compound; symmetry; method; result
triclinic ScCrV2O6; P1; r2SCAN+U shifted to the HSE06 gap; "E_onset (direct absorption, α = 1/μm) 2.84 eV; calculated absorption onset relative to the band gap 0.04 eV; E_onset (direct absorption, α = 10/μm) 2.86 eV; α at 589 nm (direct transitions only) 0.00 per μm; maximum theoretical PV efficiency for a 0.5-micrometer-thick absorber (direct absorption only) 6.1 %"
trigonal PdSb2O6; P-31m; r2SCAN; Weiss constant θ -127 K
Ni2ZnGa; P4/mmm; r2SCAN; "real dielectric function ε1(633 nm) -4.4; imaginary part of the dielectric function at 633 nm 10"
rhombohedral CrGeOS; R3m; r2SCAN+rVV10; "EFG Vzz (S) -5.32 ×10²¹ V/m²; ηQ(S) 0.16; magnitude of the S quadrupole coupling constant 8.93 MHz; position of the highest-frequency peak in the sulfur NQR spectrum 4.49 MHz"
monoclinic Rh2Te2IBr; Cm; r2SCAN+rVV10; "mean Bader effective charge QB of Rh 0.04 e; mean Bader effective charge QB of Te 0.27 e; mean Bader effective charge QB of I -0.19 e; mean Bader effective charge QB of Br -0.43 e"
orthorhombic NaCaAsO4; Pnma; r2SCAN + spin-orbit coupling; "magnitude of the valence-band spin splitting 0.00 meV; valence-band linear Rashba/Dresselhaus spin-splitting coefficient 0.00 eV Å; CB spin splitting 0.00 meV; coefficient α of the linear-in-k spin splitting in the conduction band 0.00 eV Å"
tetragonal Ca2AuZn7; P-4m2; r2SCAN; "CIELAB lightness 92; a* -2; colour coordinate b* 9; chroma (C*ab) 9"
Mg2RhSn2; C2/m; r2SCAN; "modulus of elasticity in shear 17.8 GPa; Young's modulus (Y) 48.8 GPa; Poisson's coefficient ν 0.37; crystallographic density Dx 6.03 g/cm³; bulk modulus (K) 61.9 GPa; universal anisotropic index 1.7"
BaAuSe3; P21/m; r2SCAN+rVV10; "fraction of daylight transmitted by a 10-nm-thick film 66 %; spectral width of the hyperbolic regime 1.63 eV; mean imaginary part of the interband dielectric function from 800 to 2500 nm 2.3"
rhombohedral Ag3Sc3ZrS8; R-3m; r2SCAN; "EFG Vzz (Ag) -2.15 ×10²¹ V/m²; ηQ(Ag) 0.18; EFG Vzz (Sc) 0.41 ×10²¹ V/m²; ηQ(Sc) 0.17; magnitude of the Sc quadrupole coupling constant 2.20 MHz; position of the highest-frequency peak in the scandium NQR spectrum 0.471 MHz"
rhombohedral Fr2NaMo3F12; R-3m; r2SCAN+U; total magnetic moment per atom 0.5 μ_B/atom
monoclinic Ca3Y2ScSe6; C2/m; r2SCAN; "mean Bader effective charge QB of Ca 1.43 e; mean Bader effective charge QB of Y 1.77 e; mean Bader effective charge QB of Sc 1.62 e; mean Bader effective charge QB of Se -1.57 e"